When TaNb2TiCo8 (P3m1) (+0.5% uniaxial strain along [0001]) is calculated with PBE, the length of lattice vector a is 4.747 angstrom, the cell length c is 7.741 angstrom, the mass density is 9.740 g cm⁻³, the average nearest-neighbor distance is 2.487 angstrom, the smallest first-neighbour distance of titanium is 2.759 angstrom and the largest Ti–ligand distance in the first coordination shell is 2.903 angstrom.
We ran HSE06 on trigonal Pb3S2Se (P-3m1) and found that its theoretical lowest direct band-gap energy E_dir is 0.673 eV.
When MgCoO2 (Cm) (-0.5% biaxial strain in the (100) plane) is calculated with MACE-MPA-0 (machine-learned potential), the strain energy per atom is 0.360 meV atom⁻¹ and the mean in-plane stress σ_∥ (positive = tensile) is -0.934 GPa.
When ScAlN2 (I41/amd) is calculated with PBE, the mass density is 4.101 g cm⁻³, the average nearest-neighbor distance is 2.051 angstrom, the length of lattice vector a is 4.389 angstrom, the cell length c is 8.405 angstrom and the d_min(Al–any atom) is 2.003 angstrom.